Computed values

compound	case	method	remark	result
TS2 for cleavage of the W–O bond of the WO<sub>3</sub> model cluster WO<sub>2</sub>(OH)-OWO<sub>2</sub>OH by HBr in water	3 further explicit waters, etchant at 1 mol/L, its parts already together, a path on which the metal first binds the new group; at this point: W-O breaks	B3LYP-D4/C-PCM	-	interatomic distance r(W-O) for the bond to the departing group 3.297 Å; magnitude of the imaginary vibrational frequency 74 1/cm
gaseous WOF4(NCMe)	NCMe: acetonitrile	PBE0-D3(BJ)	-	coordination bond length W-O, central atom to ligand 1.672 Å; coordination bond length W-F, central atom to ligand 1.856 Å; coordination bond length W-N, central atom to ligand 2.426 Å; q<sub>IAO</sub> of the central W 2.25 e; central-atom W charge from Bader charge analysis 3.31 e
gaseous WOBr4⁺	doublet, rearranged, cation of: tetrabromooxotungsten	ωB97X-D3(BJ)	-	distance between the tungsten and oxygen atoms 1.651 Å; shortest d(W–Br) 2.345 Å
gaseous WO2F2⁻	doublet, anion of: difluorodioxotungsten	ωB97X-D3(BJ)	-	distance between the central W atom and a coordinating O atom 1.731 Å; distance between the central W atom and a coordinating F atom 1.952 Å; fluorine–tungsten–fluorine angle 82 degrees; smallest F–W–O bond angle 114 degrees; maximum bond angle θ(F-W-O) 115 degrees; oxygen–tungsten–oxygen angle 114 degrees
gaseous WOBr2⁻	doublet, anion of: dibromooxotungsten	ωB97X-D3(BJ)	-	distance between the tungsten and oxygen atoms 1.685 Å; distance between the central W atom and a coordinating Br atom 2.464 Å; bromine–tungsten–bromine angle 129 degrees; ∠Br–W–O 115 degrees
gaseous WO2Cl	name: chlorodioxotungsten	ωB97X-D3(BJ)	-	distance between the central W atom and a coordinating O atom 1.696 Å; distance between the tungsten and chlorine atoms 2.270 Å; ∠Cl–W–O 120 degrees; oxygen–tungsten–oxygen angle 111 degrees
gaseous WO2S	name: dioxosulfidotungsten	ωB97X-D3(BJ)	-	distance between the central W atom and a coordinating O atom 1.704 Å; distance between the tungsten and sulfur atoms 2.140 Å; oxygen–tungsten–oxygen angle 109 degrees; ∠O–W–S 110 degrees
intermediate species in W–O bond rupture via HF attack on WO<sub>2</sub>(OH)-OWO<sub>2</sub>OH (a molecular model of WO<sub>3</sub>) in aqueous medium	3 further explicit waters, etchant at 1 mol/L, a path on which the metal first binds the new group; at this point: with the bond whole and a new group other than water on the metal	B3LYP-D4/C-PCM	-	interatomic distance r(W-O) for the bond to the departing group 1.956 Å; W–F distance to the incoming group 1.925 Å; new bond–leaving group bond angle 154 degrees
gaseous WOF2	name: difluorooxotungsten	ωB97X-D3(BJ)	-	distance between the tungsten and oxygen atoms 1.669 Å; distance between the central W atom and a coordinating F atom 1.839 Å; fluorine–tungsten–fluorine angle 132 degrees; ∠F–W–O 114 degrees
gaseous WO2Cl2	-	PBE0-D3(BJ)	-	coordination bond length W-O, central atom to ligand 1.687 Å; coordination bond length W-Cl, central atom to ligand 2.245 Å; q<sub>IAO</sub> of the central W 1.67 e; central-atom W charge from Bader charge analysis 2.70 e
gaseous WOF4⁺	doublet, cation of: tetrafluorooxotungsten	ωB97X-D3(BJ)	-	distance between the tungsten and oxygen atoms 1.839 Å; minimum center–ligand bond length r(W–F) 1.786 Å; longest W–F distance from the central atom to a ligand 1.805 Å; smallest angle between two W–F bonds at the same W atom 95 degrees; widest F–W–F angle 162 degrees; smallest F–W–O bond angle 81 degrees
TS2 for cleavage of the W–O bond of the WO<sub>3</sub> model cluster WO<sub>2</sub>(OH)-OWO<sub>2</sub>OH by H<sub>3</sub>PO<sub>4</sub> in water	3 further explicit waters, etchant at 1 mol/L, a path on which the metal first binds the new group; at this point: W-O forms	B3LYP-D4/C-PCM	-	interatomic distance r(W-O) for the bond to the departing group 1.973 Å; magnitude of the imaginary vibrational frequency 57 1/cm; length of the partially formed W-O bond 2.850 Å; attack angle relative to the bond to the leaving group 82 degrees
gaseous WOCl4(C2H4)⁻	doublet, anion of: tetrachloro(ethylene)oxotungsten	ωB97X-D3(BJ)	-	distance between the tungsten and oxygen atoms 1.669 Å; distance between the central W atom and a coordinating Cl atom 2.361 Å; minimum center–ligand bond length r(W–C) 3.232 Å; longest W–C distance from the central atom to a ligand 3.239 Å; smallest C2H4-W-Cl angle 76 degrees; largest C2H4-W-Cl angle 79 degrees
gaseous WOF4(py)	py: pyridine	PBE0-D3(BJ)	-	coordination bond length W-O, central atom to ligand 1.678 Å; coordination bond length W-F, central atom to ligand 1.860 Å; coordination bond length W-N, central atom to ligand 2.401 Å; q<sub>IAO</sub> of the central W 2.24 e; central-atom W charge from Bader charge analysis 3.31 e
protonolysis reaction WOCl<sub>4</sub>(g) + H<sub>2</sub>O<sub>2</sub>(g) → WO(OOH)Cl<sub>3</sub>(g) + HCl(g)	-	ωB97X-D3(BJ)	-	r_W–O (new bond in product 1) 1.92 Å; BO_Mayer(W–O) of the new bond in product 1 1.24; Hirshfeld stockholder charge on the first product's tungsten atom 0.70 e; distance between the newly bonded H and Cl atoms in the second product 1.28 Å; Mayer bond order of the second product's new hydrogen–chlorine bond 0.99
gaseous W(OH)3	name: trihydroxotungsten	ωB97X-D3(BJ)	a ground state's spin is unsure	distance between the central W atom and a coordinating O atom 1.913 Å; oxygen–tungsten–oxygen angle 120 degrees
gaseous WOCl4(NH3)	-	PBE0-D3(BJ)	-	coordination bond length W-O, central atom to ligand 1.673 Å; coordination bond length W-Cl, central atom to ligand 2.308 Å; coordination bond length W-N, central atom to ligand 2.413 Å; q<sub>IAO</sub> of the central W 1.55 e; central-atom W charge from Bader charge analysis 2.73 e
gaseous W(OH)2⁺	quartet, cation of: dihydroxotungsten	ωB97X-D3(BJ)	-	distance between the central W atom and a coordinating O atom 1.805 Å; oxygen–tungsten–oxygen angle 180 degrees
gaseous W(OH)3⁻	triplet, anion of: trihydroxotungsten	ωB97X-D3(BJ)	-	distance between the central W atom and a coordinating O atom 1.942 Å; oxygen–tungsten–oxygen angle 120 degrees
gaseous WOF4(AsH3)⁻	doublet, anion of: (arsine)tetrafluorooxotungsten	ωB97X-D3(BJ)	-	distance between the tungsten and oxygen atoms 1.692 Å; distance between the central W atom and a coordinating F atom 1.947 Å; distance between the tungsten and arsenic atoms 3.046 Å; smallest As–W–F bond angle 72 degrees; maximum bond angle θ(As-W-F) 77 degrees; ∠As–W–O 177 degrees
gaseous WO(NEt2)4	-	PBE0-D3(BJ)	-	coordination bond length W-O, central atom to ligand 1.706 Å; coordination bond length W-N, central atom to ligand 1.996 Å; q<sub>IAO</sub> of the central W 1.68 e; central-atom W charge from Bader charge analysis 2.75 e
gaseous WOF4(NH3)	-	PBE0-D3(BJ)	-	coordination bond length W-O, central atom to ligand 1.677 Å; coordination bond length W-F, central atom to ligand 1.860 Å; coordination bond length W-N, central atom to ligand 2.405 Å; q<sub>IAO</sub> of the central W 2.25 e; central-atom W charge from Bader charge analysis 3.30 e
first transition state for W–O bond cleavage in WO<sub>2</sub>(OH)-OWO<sub>2</sub>OH (WO<sub>3</sub> cluster model) by HCl in water	3 further explicit waters, etchant at 1 mol/L, its parts already together, a path on which the metal first binds the new group; at this point: W-Cl forms	B3LYP-D4/C-PCM	-	interatomic distance r(W-O) for the bond to the departing group 1.866 Å; magnitude of the imaginary vibrational frequency 57 1/cm; length of the partially formed W-Cl bond 3.272 Å; attack angle relative to the bond to the leaving group 75 degrees
the gas-phase protolysis WF6 + HCOOH → W(HCOO)F5 + HF	-	ωB97X-D3(BJ)	-	r_W–O (new bond in product 1) 1.87 Å; BO_Mayer(W–O) of the new bond in product 1 1.13; Hirshfeld stockholder charge on the first product's tungsten atom 0.97 e; distance between the newly bonded H and F atoms in the second product 0.93 Å; Mayer bond order of the second product's new hydrogen–fluorine bond 0.97